Formula; Space group; Case; Functional; Remark; Result
α-cristobalite SiO2(101) with a single-silanol surface concentration of 4.9 × 10¹⁴ cm⁻²; -; "reaction O-SiH2(NEt2)* + H2O2 → O-SiH2(OOH)* + HNEt2 (co-reactant's ligand exchange; following O-H* + SiH2(NEt2)2 → O-SiH2(NEt2)* + HNEt2; the grafted Si is bonded to one O of the surface), in-plane supercell area of 1.63 nm²"; r²SCAN+rVV10; other bonds change too; "length of the newly formed Si–O bond in the product 1.68 angstrom; length of the newly formed H–O bond in the product 0.98 angstrom"
o-HfO2; Pca2_1, orthorhombic; La(Hf)–Ta(Hf) complex, charge -3, spin 1/2, about C1 symmetry, nucleus: Hf with 7 O at 2.05 to 2.20 Å, 3.44 Å from the atom with the most spin; r²SCAN on HSE06 geometries; "hardly checked against measurements for such a metal; the electron may be partly the host's own; the isotropic part lacks core polarization"; "isotropic hyperfine coupling constant of ¹⁷⁷Hf 29.9 MHz; axial part (A∥ − A_iso)/2 of the ¹⁷⁷Hf hyperfine tensor -0.64 MHz"
the gas-phase protolysis WBr2F3 + HF → WBrF4 + HBr; -; -; transition-state theory with Eckart tunneling on ωB97M-V//ωB97X-D3(BJ); "this method missed its lab check on rates; overstated, as the saddle lies below the reactants; strong spin-orbit coupling is left out"; "log10 of the bimolecular rate constant in cm³/(molecule·s) at 100 °C (high-pressure limit) -11.5; log10 of the bimolecular rate constant in cm³/(molecule·s) at 200 °C (high-pressure limit) -12.0; log10 of the bimolecular rate constant in cm³/(molecule·s) at 300 °C (high-pressure limit) -12.2; log10 of the bimolecular rate constant in cm³/(molecule·s) at 400 °C (high-pressure limit) -12.4"
Cl-covered Ge(001)-2×1; -; neutral Bi atom on Ge's site, A = 1.28 nm² per surface cell; HSE06-D3(BJ)//r²SCAN+rVV10; "r2SCAN+rVV10 missed its lab check; includes a rearrangement of the surface; other bonds change too; the dopant has lost some of that site's bonds"; ΔE_seg (L9 → L1, surface layer), <0 favourable -0.59 eV
reactant complex (RC) of the oxidative addition NiCl2(g) + HBr(g) → NiHBrCl2(g); -; multiplicity = 3; ωB97X-D3(BJ); -; "S − ΣS(free reactants) at 298 K, 1 bar -103.8 J/(mol K); Hirshfeld charge of the first reactant fragment -0.25 e; net spin population (α − β) on the first reactant moiety 1.93"
carbon dangling bond (three silicon neighbors) with added hydrogen near the interface between Al2O3 and the (0001) face of 4H-SiC; -; d = 1.0 Å into 4H-SiC, interface 2: Al2O3/C-face 4H-SiC(000-1); r²SCAN; "one site in one model; a lower structure may be missing; a lower state of another sort isn't counted; the same calculation in HSE06 missed its lab check"; "dissociation energy for release of a free H atom, defect charge q = 0 in both initial and final states 4.22 eV; H binding energy E_B w.r.t. the free atom in the p-type limit (E_F at the VBM of 4H-SiC, positive means bound) 4.22 eV; energy cost of removing the bound H as a free atom with E_F at mid-gap of 4H-SiC 3.94 eV; E_bind(H) (isolated-atom reference, exothermic positive, E_F = E_CBM of 4H-SiC) 2.64 eV"
elementary step MoO2Cl2(ads) + SiI3(ads) → MoO2Cl(ads) + SiClI3(ads) on Si-terminated hexagonal MoSi2(10-11); -; -; r²SCAN+rVV10//rev-vdW-DF2; "this method puts whole depositions too far uphill; the surface itself rearranges; an adsorbate has partly split"; ΔE_r (each adsorbed species calculated separately) 1.07 eV
amorphous AlOF; -; ligand transfer F* + SiCl3(CH3) → Cl* + SiFCl2(CH3), which hands Cl to a top Al atom (originally bonded to 4 F and 2 O), 1.39 nm² cell; ωB97M-V//r²SCAN+rVV10; "r2SCAN+rVV10 missed its lab check on barriers; one site of one small amorphous model; the barrier may be largely the molecule's release from another site; the starting site has a lower form"; "activation barrier relative to the adsorbed state 1.04 eV; apparent activation barrier relative to the separated reactants 0.36 eV; reverse activation energy from the adsorbed products 1.42 eV; overall activation energy with desorption included, taken as the largest climb from any state to a later one 1.04 eV"
first intermediate in the aqueous cleavage of the Si-Si bond of SiHF2-SiH3 (a cluster model of silicon) by water (helped by NH3); -; "3 further explicit waters, etchant at 1 mol/L, associative path; at this point: adduct"; ωB97M-V/SMD//B3LYP-D4; -; "Si(central)–Si(leaving) Wiberg index 0.91; net atomic charge of the silicon centre from intrinsic atomic orbitals 1.31 e; IAO-derived partial atomic charge on the Si being displaced 0.27 e; WBI of the newly formed Si–O bond 0.68"
F-terminated α-Al2O3(0001) (15.3 F/nm²); -; ligand transfer F* + AlCl2(CH3) → Cl* + AlFCl(CH3), which hands Cl to a top Al atom (originally bonded to 3 O and 3 F), surface area of 1.37 nm² per cell; r²SCAN+rVV10; "a surface atom is also pulled from its site; the product has a lower form"; length of the newly formed Cl-Al bond in the product 2.05 angstrom
bare Cu(100); -; ordered monolayer of the phosphonic acid C6H2F5O3P (R-PO(OH)2 → RPO3H* + ½ H2, R = pentafluorophenyl), 3.16 molecules per nm², 2 per cell; rev-vdW-DF2; -; "average number of bonds formed with the substrate 3.5 per molecule; mean bonding distance between oxygen in the molecule and copper in the surface 2.21 angstrom"
amorphous In-Zn oxide (In:Zn = 1:3); -; "O atom (bonded to 1 In and 3 Zn; 2.99 Å from the defect) at an O vacancy holding one H (charge -1; as H on metal; the missing O was bonded to 1 In and 3 Zn; nearest metals In at 1.7 Å, Zn at 1.9 Å, Zn at 2.0 Å, Zn at 2.2 Å and Zn at 3.1 Å)"; LAK on r²SCAN geometries; "such values missed their lab check; a learned potential made the glass; it may ionize in a larger cell; metals trap two of the electrons, and in HSE06 such forms are almost never as stable as charge +1"; nuclear quadrupole coupling constant C_Q of ¹⁷O -1.92 MHz
dissociation of Nb(CH3)3Cl2* into Nb(CH3)3Cl* and Cl* on the Si-terminated NbSi2(10-12) surface precovered with 13.7 Si atoms/nm²; -; in-plane cell area 1.53 nm²; rev-vdW-DF2; "the layer has a lower arrangement that the search missed; the barrier may be too high, as the path starts above the reactants' lowest state"; "d(Nb–Cl) at the transition state for the bond being cleaved 3.13 angstrom; abs(ν_imag) at the TS, rigid slab 36 cm^-1; net adsorbate charge at the transition state from Bader analysis -0.48 e; zero-point energy contribution to the forward activation barrier 0.04 eV"
SiH3CH3* → SiH2CH3* + H* on Co/Si-terminated CoSi(100) with 0.6 iPr-dad per nm²; -; 1.56 nm² cell, iPr-dad: 1,4-diisopropyl-1,4-diazabutadiene; r²SCAN+rVV10//rev-vdW-DF2; "the same calculation in rev-vdW-DF2 missed its lab check on clean surfaces' barriers; the energy of spin polarization is rev-vdW-DF2's; the slab's lower magnetic state isn't used"; reverse activation energy relative to the separately adsorbed products 0.92 eV
gaseous TiH2Cl; -; name: chlorodihydridotitanium; binary-encounter-Bethe (BEB) theory on G0W0 levels//ωB97X-D3(BJ); not checked against measurements; "ionization rate constant K_iz for Maxwellian electrons at T_e = 2 eV 2.2e-16 m³/s; ionization rate constant K_iz for Maxwellian electrons at T_e = 3 eV 1.9e-15 m³/s; ionization rate constant K_iz for Maxwellian electrons at T_e = 5 eV 1.3e-14 m³/s; ionization rate constant K_iz for Maxwellian electrons at T_e = 10 eV 6.3e-14 m³/s"
(111) surface of silicon with every outermost atom terminated by a single hydrogen atom; -; etch step (*Si)3Si(OCH3) + H2O(g) → (*Si)2Si(OCH3)(OH) + *SiH (H2O breaking the Si-Si back bond), simulation cell of 1.15 nm²; r²SCAN+rVV10; this method missed its lab check on barriers; "activation barrier relative to the adsorbed reactants 1.87 eV; transition state energy E_TS referenced to the free reactants 1.59 eV; reverse barrier 1.67 eV"
amorphous phase of In-Ga-Zn-O with 1:3:6 cation stoichiometry; -; O atom (neighbours Ga at 1.83 Å (which has 4 O), Zn at 2.03 Å (4 O), In at 2.10 Å (6 O)), non-defective cell, melt-quench realization 7, spectrum broadened by 1 eV, photon energies calibrated using the experimental ZnO peak; LAK with a full core hole on r²SCAN geometries; "such values missed their lab check; a learned potential made the glass"; "O K-edge absorption onset at a cross section of 0.25 Mb 532.13 eV; O K-edge XAS intensity-weighted average energy (IWAE, 528–548 eV) 538.30 eV; energy position of peak 1 of 3 in the O K-edge X-ray absorption near-edge structure 534.5 eV; energy of the 2nd of 3 maxima in the oxygen K-edge X-ray absorption spectrum 537.7 eV; O K-edge XAS peak energy E_peak (3rd of 3) 545.5 eV"
the second transition state in the aqueous cleavage of the Zn-O bond of Zn(OH)(H2O)2-OZn(OH)(H2O)2 (a cluster model of an oxide of In, Ga, Zn or Sn, such as IGZO or ITO) by H2PO4⁻; -; "3 further explicit waters, etchant at 1 mol/L, a path on which the metal first binds the new group; at this point: H transfer"; B3LYP-D4/C-PCM; -; "r(Zn–O_leaving) 2.261 angstrom; magnitude of the imaginary frequency ν‡ 471 cm^-1"
gaseous Cr(C6H6)(CO)2; -; name: (benzene)dicarbonylchromium; G0W0@ωB97X-D3(BJ)//ωB97X-D3(BJ); "not checked against measurements; a ground state's spin is unsure"; "electron binding energy of occupied level 7, numbered downward from the highest with degenerate levels taken together 10.6 eV; electron binding energy of occupied level 8, numbered downward from the highest with degenerate levels taken together 10.7 eV; electron binding energy of occupied level 9, numbered downward from the highest with degenerate levels taken together 12.9 eV; electron binding energy of occupied level 10, numbered downward from the highest with degenerate levels taken together 13.5 eV; electron binding energy of occupied level 11, numbered downward from the highest with degenerate levels taken together 14.8 eV; electron binding energy of occupied level 12, numbered downward from the highest with degenerate levels taken together 14.9 eV"
(111) surface of germanium with every outermost atom terminated by a single hydrogen atom; -; etch step (*Ge)GeH3 + HF(g) → *GeH + GeH3F(g) (HF breaking the last Ge-Ge back bond), simulation cell of 1.25 nm²; transition-state theory on HSE06-D3(BJ)//r²SCAN+rVV10 with a CCSD(T) cluster correction; r2SCAN+rVV10 missed its lab check on barriers; "base-10 logarithm of the reaction rate in s⁻¹ per unoccupied site, starting from the gaseous reactant at 1 Torr and 25 °C -30.0; base-10 logarithm of the reaction rate in s⁻¹ per unoccupied site, starting from the gaseous reactant at 1 Torr and 250 °C -16.0; base-10 logarithm of the reaction rate in s⁻¹ per unoccupied site, starting from the gaseous reactant at 1 Torr and 600 °C -8.5; log10 of the forward rate constant (s⁻¹) at 25 °C, starting from the adsorbed reactant -22.7"
4H-SiC; -; point defect Se(C), 4H polytype, charge +1, spin 1/2, on the hexagonal site of C, about Cs symmetry, nucleus: C with 4 Si at 1.84 to 1.89 Å, 1.84 Å from the atom with the most spin; r²SCAN on HSE06 geometries; in a test radical the isotropic part was over 25% off the all-electron value; "A_iso(¹³C) 52.1 MHz; axial component b of the carbon-13 hyperfine tensor (A∥ = a + 2b) 1.01 MHz"
amorphous In-Ga mixed oxide with a molar In-to-Ga ratio of 1:5; -; "Ga atom (bonded to 4 O; 2.27 Å from the defect) at interstitial H (charge -1; as H on metal; nearest metals Ga at 1.5 Å, Ga at 2.3 Å, Ga at 2.9 Å, Ga at 3.3 Å and In at 3.4 Å)"; r²SCAN; "such values missed their lab check; a learned potential made the glass; usually not the lowest form at this charge"; "⁷¹Ga quadrupole coupling constant (C_Q) -19.7 MHz; EFG tensor asymmetry 0.67"
polar orthorhombic (Pca21) HfO2 with Gd on 12.5% of the cation sites and F on 6.25% of the anion sites; -; zero pressure, single Hf28Gd4O60F4 SQS realization, uniform (no nucleation or domain walls) switching via Pbcm with through-plane O displacement past the cations; HSE06 on r²SCAN+rVV10 geometries; 4f levels left out; calculated energy gap (at the transition state) 5.77 eV
atomic Si adsorbed on Si-terminated Mo3Si(110) precovered with 8.9 C per nm²; -; in-plane cell area 1.35 nm²; rev-vdW-DF2; "the surface itself rearranges; the layer rearranges into a higher form than its reference, and a lower one may exist; an adsorbed atom has sunk below the surface; an adsorbed state may be short-lived; may include a further rebuilding of the surface"; "Bader net charge Q_ads -0.32 e; change in surface work function after adsorption -0.05 eV; highest harmonic wavenumber of the adsorbate 397 cm^-1"
reaction Ti(C6H6)2* → Ti(cyclo[CCHCHCHCHCH])(C6H6)* + H* on Si-terminated C54-TiSi2(111) precovered with 5.5 I per nm²; -; in-plane cell area 1.82 nm²; optB88-vdW//rev-vdW-DF2; "the same calculation in rev-vdW-DF2 missed its lab check on clean surfaces' barriers; the barrier may be too low, as DFT didn't follow the whole path"; forward activation barrier from the adsorbed reactant 0.93 eV
Ti_Si at the CoSi2(111) (Si-terminated)/TaN(0001) (WC-type, N-terminated) coincidence interface; -; Γ = 1/0.86 atoms/nm², 7:12 interface supercell, twisted by 10.9°, TaN lattice strained -2.2% and -2.2%; RPBE; "the same calculation in r2SCAN missed its lab check; an idealized interface, with no sites tried inside the TaN; a lower structure may exist; the clean interface may be only metastable; the conductor would break within itself first; the fracture surfaces are metastable"; change in Griffith work of interfacial separation per solute atom (Rice-Wang, negative if embrittling), solute on the CoSi2 fracture surface 1.80 eV
Ru(C6H6)(chd) adsorbed on Al-terminated RuAl(100) precovered with 1.2 chd per nm²; -; 1.61 nm² cell, chd: 1,3-cyclohexadiene; r²SCAN+rVV10//rev-vdW-DF2; the same calculation in rev-vdW-DF2 missed its lab check on clean surfaces; "adsorption energy (negative values indicate binding) -0.84 eV; change in E_ads with respect to the pristine surface (positive = less strongly bound) -0.16 eV"
CH2CHNH2 on the Al-terminated (10-11) surface of Ni2Al3; -; -; r²SCAN+rVV10//rev-vdW-DF2; the same calculation in rev-vdW-DF2 missed its lab check on binding energies; "Gibbs free energy change on adsorption (harmonic) at 200 °C and 10 Pa -1.08 eV; Gibbs free energy change on adsorption (harmonic) at 300 °C and 10 Pa -0.79 eV; Gibbs free energy change on adsorption (harmonic) at 400 °C and 10 Pa -0.50 eV"
Be-substituted GaAlAs2 (P-4m2, 3.12% of Ga atoms replaced, dopant density 3.4×10²⁰ cm⁻³); -; ordered alloy, periodic dopants in charge state q = 0, undoped lattice parameters from r2SCAN, w/o SOC; TASK on r²SCAN geometries; not checked against measurements; "relative band velocity at E_F (doped/undoped, with the dopant-array band-folding correction) 0.99; spectral weight retained by the unfolded band at E_F 98 %; Be character of the band at the Fermi surface 0.5 %; host band weight on the substitution site before doping (at the Fermi surface) 0.4 %"
gaseous V(NtBu)F3⁻; -; doublet, anion of: (tert-butylimido)trifluorovanadium; ωB97X-D3(BJ); -; "interatomic distance d(V-N) 1.657 angstrom; minimum V–F distance between central atom and ligand 1.820 angstrom; maximum centre-to-ligand V–F distance 1.845 angstrom; F-V-F bond angle (min.) 97 °; largest F–V–F bond angle 111 °; smallest F–V–N bond angle 109 °"
clean TiN(100); -; "C atom (in C4H10Al; bonded to 2 H, C and Al; one of 2 alike) of the adsorbed product of the step AlEt3 → AlEt2* + Et*, areal coverage of 0.86 per square nanometer"; r²SCAN ΔSCF on r²SCAN+rVV10 geometries; "not checked against measurements; the product may have lower forms"; "core-level C 1s binding-energy shift (relative to C bonded to 2 H, C and Al in gaseous AlEt3, after adding the adsorbate-free surface's work function) -2.28 eV; initial-state part of the C 1s shift (relative to C bonded to 2 H, C and Al in gaseous AlEt3, after adding the adsorbate-free surface's work function) -0.07 eV; final-state (screening) part of the C 1s shift (relative to C bonded to 2 H, C and Al in gaseous AlEt3, after adding the adsorbate-free surface's work function) -2.21 eV"
TiN(001)–amorphous SiO2–TiN(001) junction with O added at an areal density of 1.7 nm⁻²; -; "N atom (bonded to 5 Ti at 2.04 to 2.22 Å; 3.7 Å from the defect's centre; in the electrode's outer plane) at La on Si's site (2.9 Å into the amorphous SiO2 from the electrode's outer plane) in a stack"; LAK ΔSCF on r²SCAN geometries; "atoms' shifts narrowly missed their lab check; one small model of the interface; atoms move off their sites"; "Fermi-level-referenced N 1s binding energy (calibrated with one measured line) 396.57 eV; shift in the nitrogen 1s binding energy from its average in the interior of the electrode in the structure without the defect -0.60 eV"